Simulation summary

Mg3SSeTe in P3m1, neutral Mg vacancy (next to 1 Se and 3 Te), 54-atom cell by SCAN (remark: doubtful) -> net spin magnetization integrated over the cell 1.991 μB